DFT results

AlN(10-10), with one NH2 on each top Al and one H on each top N, after replacing 4.3 NH2 per nm² by F, A = 0.93 nm² per surface cell / rev-vdW-DF2//r2SCAN+rVV10 / shift of the vacuum level from the unmodified surface, relative to the potential deep in the slab: 1.37 eV
β-Si3N4(10-10) after adsorption of 13.6 chlorine atoms per nm² on the clean surface, A = 1.32 nm² per surface cell / r2SCAN+rVV10 (remark: a rebuilt layer, which a real surface needn't reach) / shift of the vacuum level from the unmodified surface, relative to the potential deep in the slab: 0.14 eV
Si(100)-(2×1), with one OH and one H on each dimer, and every OH on the same side of the row, after replacing 0.8 OH per nm² by F, 1.18 nm² cell / rev-vdW-DF2//r2SCAN+rVV10 (remark: r2SCAN+rVV10 missed its lab check on level shifts) / shift of the vacuum level from the unmodified surface, relative to the potential deep in the slab: 0.23 eV
anatase TiO2(101) with 1.7 HCl per nm² adsorbed on the clean surface, A = 1.16 nm² per surface cell / HSE06//r2SCAN+rVV10 / shift of the vacuum level from the unmodified surface, relative to the potential deep in the slab: 0.48 eV
rearranged OH-terminated amorphous Al2O3 with 0.9 OH/nm² replaced by Br, A = 1.11 nm² per surface cell / rev-vdW-DF2//r2SCAN+rVV10 (remark: one patch of a glass that a learned potential made) / shift of the vacuum level from the unmodified surface, relative to the potential deep in the slab: 0.32 eV
rearranged OH-terminated amorphous InGaZnO4 with 6.9 OH/nm² replaced by Cl, A = 1.16 nm² per surface cell / rev-vdW-DF2//r2SCAN+rVV10 (remark: a rebuilt layer, which a real surface needn't reach; one patch of a glass that a learned potential made) / shift of the vacuum level from the unmodified surface, relative to the potential deep in the slab: 1.52 eV
rearranged F-containing amorphous HfO2 after adsorption of 0.8 HF/nm², A = 1.20 nm² per surface cell / r2SCAN+rVV10 (remark: one patch of a glass that a learned potential made) / shift of the vacuum level from the unmodified surface, relative to the potential deep in the slab: -0.24 eV
(111) surface of cubic bixbyite In2O3, initially clean, following adsorption of 10.1 HF nm⁻², A = 1.78 nm² per surface cell / rev-vdW-DF2//r2SCAN+rVV10 (remark: a rebuilt layer, which a real surface needn't reach) / shift of the vacuum level from the unmodified surface, relative to the potential deep in the slab: 0.48 eV